First-principles data

Within r2SCAN+U+rVV10, Tl$_2$MnUCl$_8$ [P2/m] is found to have a sizes of spin moments (with spin-orbit coupling, Mn) of 4.38 μB, a sizes of spin moments (with spin-orbit coupling, U) of 1.77 μB and a net spin moment (with spin-orbit coupling) of 6.89 μB per formula unit.